First-principles data

At the DFT (PBEsol) level, collapsed tetragonal Ca122 (-1.6% isotropic strain within the (110) plane) (remark: without LO-TO splitting) shows an ω_max(Γ) of 348 1/cm. At the DFT (PBE) level, aluminium tantalate (P4̄m2) (under 4 GPa) shows a volume change of -2.117 %. At the MACE-MPA-0 (machine-learned potential) level, h-magnesia (P6₃/mmc) shows a formation energy from the elements of -2.79 eV/atom. In experiments on MgO (periclase, Fm-3m), the formation enthalpy is -143.84 kcal/mol. According to DFT (PBE), ZrTi₂SiO₈ (P1̄) has a cell volume per atom of 10.6 Å3/atom. At the PBE+U level, Ca₂MnGe₂O₈ (P4bm) shows a highest spin moment of any atom of 2.860 μB. At the DFT (PBEsol) level, a two-dimensional (2D) nanosheet of WMoSe₄ (biaxial strain ε_∥ = +3%) (remark: without LO-TO splitting) shows an ω_max(Γ) of 333 1/cm. According to DFT (r2SCAN), Ag₂GeS₃ (Cmc2₁) has a formation energy from the elements of -0.30 eV/atom. As measured, it has a formation enthalpy of -198 kJ/mol (298 K, EMF). According to DFT (r2SCAN), Zn₂GeSiN₄ (P2₁) (under +4.5% shear between [001] and [010]) has a theoretical smallest direct gap of 3.101 eV. At the r²SCAN+D3(BJ) level, Rb₅AuSe₃ (P6̄2m) (in the unit cell of Rb₅AgSe₃) shows a theoretical band gap of 0.94 eV. At the PBE+D3(BJ) level, SnGeO₄ (I4̄m2) (uniaxial strain ε = +1.2% along [001]) shows a minimum optical phonon frequency ω_min at the Γ point (imaginary modes negative) of 135.1 1/cm. According to DFT-LDA, ZrTiSi₂ (Pmc2₁) (uniaxial strain ε = +1% along [100]) has a DOS near E_F (about ±0.2 eV) of 0.290 states/eV per atom, an E_strain of 0.929 meV/atom and a σ (uniaxial, tension positive) of 2.086 GPa. According to DFT (PBE), FeNi3 (Cmmm) has a net magnetic moment μ of 1.14 Bohr magnetons per atom. When Fe0.25Ni0.75 (Pm-3m) is measured, the saturation moment per atom is 1.22 μB (single crystal, 300 K, atomically ordered, volume magnetization).